Calculations on Sr₂TaNbO₇ (Amm2, orthorhombic) with SevenNet-l3i5 (machine-learned potential) yield a ΔEf of -3.0 eV per atom.
Calculations on C₈H₂₆Al₂N₄ (P-1, triclinic) with r2SCAN+rVV10 yield a ΔEf of -0.2 eV per atom.